Simulation summary

Q: What does DFT (LDA) give for Na3As-type Li3P (-1% biaxial strain in the (11-20) plane)?
A: The conduction-band effective mass is 0.28 m_e.